DFT results

With DD-PBE0 on HSE06 geometries, we obtain for Os on Hf's site in monoclinic HfO2 (space group P21/c) (charge -3, spin 1/2, about C1 symmetry, nucleus: O with 1 Os at 1.97 Å and 2 Hf at 1.98 to 2.10 Å, 1.97 Å from the atom with the most spin) (remark: this charge is never the stable one) an a_iso(¹⁷O) of -2.94 MHz, an A_dip(¹⁷O) (A∥ = A_iso + 2A_dip) of -10.4 MHz, an eQV_zz/h at the ¹⁷O nucleus of -2.28 MHz and a N↑ − N↓ in the atom's Voronoi cell of 0.072 electrons.
With DD-PBE0 on HSE06 geometries, we obtain for a nearest-neighbor C_O–La_Al pair in alpha-aluminium oxide (space group R3̄c, #167) (charge +1, spin 1/2, about C1 symmetry, nucleus: O with 4 Al at 1.83 to 1.97 Å, 2.6 Å from the atom with the most spin) (remark: this charge is never the stable one) an a_iso(¹⁷O) of -25.1 MHz, an A_dip(¹⁷O) (A∥ = A_iso + 2A_dip) of -6.94 MHz, an eQV_zz/h at the ¹⁷O nucleus of 2.53 MHz and a N↑ − N↓ in the atom's Voronoi cell of 0.042 electrons.